Simulation summary

1. Si(100)-(2×1):H with one H on each dimer atom, etch step (*Ge)(*Si)(*SiH)SiH + F2(g) → (*Si)(*SiH)SiHF + *GeF (F2 breaking the Si-Ge back bond; Ge in place of one of the site's Si neighbours), in-plane supercell area: 1.18 nm2: r2SCAN+rVV10 zero-point correction to the reaction energy (from the separated reactants to the product) 0.06 eV
2. a-GaZnO (Ga:Zn = 1:5), Ga atom (bonded to 4 O at 1.83 to 1.90 Å) (the lower in coupling of 2 such), no defects, quench #2: LAK on r2SCAN geometries (remark: such values missed their lab check; a learned potential made the glass; the sign means little, as η is near 1) quadrupole coupling C_Q of ⁷¹Ga -10.9 MHz
3. ZrO2 (polar orthorhombic Pca2₁) doped with Be on 3.12% of the cation sublattice and charge-balanced by vacancies on 1.56% of O sites, film orientation (111), 0% biaxial strain, Zr31BeO63 simulation cell, one quasi-random structure: r2SCAN+rVV10 volume per cation site 33.89 Å³, mean polar displacement of the anions from their fluorite sites 0.266 Å, mean in-plane stress (positive if tensile) -0.4 GPa
4. reaction NiCp(NO)* → Ni(NO)* + (Cp)* on Ni-terminated δ-Ni2Si(100) (axes b < a < c): harmonic transition-state theory on RPBE//rev-vdW-DF2 log10 of the forward rate constant in s⁻¹ (200 °C) 2.5, log10 of the forward rate constant in s⁻¹ (300 °C) 4.4, log10 of the forward rate constant in s⁻¹ (400 °C) 5.7, log10 of the backward rate constant in s⁻¹ (300 °C, per site at unit coverages) 3.2, log10 of the reaction probability per collision from the gas (300 °C) -1.6
5. polar orthorhombic (Pca21) ZrO2 with Al on 3.12% of the cation sites and Ta on 3.12% of the cation sites, fully relaxed at zero stress, one Zr30AlTaO64 special quasirandom structure, uniform switching path that exchanges the polar and spacer layers: DFT-PBEsol (remark: the same calculation in r2SCAN+rVV10 missed its lab check; another path to the same state is lower; real films switch at far lower fields) intrinsic coercive field from the path's steepest slope (forward) 12.6 MV/cm, intrinsic coercive field from the path's steepest slope (backward) 12.6 MV/cm
6. gaseous InMe(OMe), name: methoxo(methyl)indium: ωB97M-V//ωB97X-D3(BJ) In 5s share of the extra electron's orbital in the relaxed anion 34 %, In 5p share of the extra electron's orbital in the relaxed anion 30 %, C 2p share of the extra electron's orbital in the relaxed anion 23 %, share of the extra electron's orbital in the relaxed anion that lies outside the free atoms' occupied shells 5 %, root-mean-square radius of the extra electron's orbital in the relaxed anion 2.2 Å
7. pristine W(110), reaction MoF6 → MoF5* + F* at a full inhibitor layer of butanethiol (bound by BuSH → C4H9* + S* + ½ H2; 2.7 per nm²), 1.48 nm² periodic slab model: r2SCAN+rVV10 (remark: not checked against measurements; a higher saddle may lie on the way; an unconfirmed saddle; its electronic state is in doubt; the inhibitors move aside, over an unknown barrier) transition-state energy (relative to the separated reactants) -2.09 eV, activation barrier (from the adsorbed state) 0.20 eV, shift of the transition-state energy by the inhibitor (inhibited less uninhibited surface, each at its best site) 1.15 eV
8. AlH(CH3)2* + IrCl(CO)3* → AlH(CH3)2Cl* + Ir(CO)3* on IrAl(110) (Al/Ir termination): rev-vdW-DF2 (remark: this method puts whole depositions too far uphill; a bond is so stretched that an adsorbate may be little more than its pieces) reaction energy (each species adsorbed separately) -0.82 eV
9. HfO2 with the monoclinic P21/c structure and dual cation substitution by La (9.38%) and P (9.38%), zero pressure, one Hf26La3P3O64 SQS: r2SCAN+rVV10 (remark: not checked against measurements) calculated band gap (counting any defect levels) 4.42 eV
10. aluminum vacancy defect on the (110) surface (Al termination) of C2/m-structured CuAl, cut: ideal, termination: lowest energy, cell angle β: 125°: DFT (r2SCAN) (remark: not checked against measurements; a lower form of the defect may exist; this ideal face wouldn't be stable in equilibrium; the path runs obliquely to this direction) Vineyard attempt frequency (across [1-10]) 46 THz, magnitude of the saddle's imaginary frequency (across [1-10]) 2.1 THz
11. the reaction BBB* → B2* + B* on Al-terminated Al3Ta(110): harmonic transition-state theory on optB88-vdW//rev-vdW-DF2 (remark: the same calculation in rev-vdW-DF2 missed its lab check on barriers) log10 of the forward rate constant in s⁻¹ (200 °C) -4.1, log10 of the forward rate constant in s⁻¹ (300 °C) -1.1, log10 of the forward rate constant in s⁻¹ (400 °C) 1.0, log10 of the backward rate constant in s⁻¹ (300 °C, per site at unit coverages) 7.5
12. SiI2CH3* dissociation to CH3* + SiI2* on Si-terminated TiSi2 (C54) (111): harmonic transition-state theory on rev-vdW-DF2 (remark: this method missed its lab check on barriers) log10 of the forward rate constant in s⁻¹ (200 °C) 2.5, log10 of the forward rate constant in s⁻¹ (300 °C) 4.3, log10 of the forward rate constant in s⁻¹ (400 °C) 5.5, log10 of the backward rate constant in s⁻¹ (300 °C, per site at unit coverages) 7.0
13. alpha-alumina (R-3c), substitutional As on the Al site (AsAl), direction-averaged value for charge-neutral defects: r2SCAN + T-matrix and Boltzmann transport (remark: this method missed its lab check) lattice thermal conductivity at 300 K (1e17 defects/cm³) 39.5 W/(m K), lattice thermal conductivity at 300 K (1e18 defects/cm³) 39.3 W/(m K), lattice thermal conductivity at 300 K (1e19 defects/cm³) 37.7 W/(m K), lattice thermal conductivity at 300 K (1e20 defects/cm³) 29.5 W/(m K), lattice thermal conductivity at 300 K (1e21 defects/cm³) 15.4 W/(m K)
14. electron-induced dipolar dissociation of gaseous OsOCl4 into O⁻ and OsCl4⁺: PBE0-D3(BJ)//ωB97X-D3(BJ) (remark: not checked against measurements) thermochemical threshold energy at 0 K 12.06 eV
15. gas-phase ion-pair formation e⁻ + SiCl4(NHMe2) → SiCl4⁻ + HNMe2⁺ + e⁻: ωB97M-V//ωB97X-D3(BJ) (remark: not checked against measurements) thermochemical threshold energy at 0 K 7.71 eV
16. a-InZnO (In:Zn = 1:5), In atom (neighbours O at 2.06, 2.08, 2.10, 2.16 and 2.18 Å; nearest metal Zn at 2.90 Å; 2.93 Å from the defect) at an O vacancy (charge +2; the missing O was bonded to 3 In; nearest metals In at 2.1 Å, In at 2.3 Å, In at 2.9 Å, Zn at 2.9 Å and Zn at 3.1 Å): DFT (r2SCAN) (remark: such values missed their lab check, which had only other elements; a learned potential made the glass; includes a lasting rearrangement of the glass) quadrupole coupling C_Q of ¹¹⁵In 315 MHz, field-gradient asymmetry η 0.59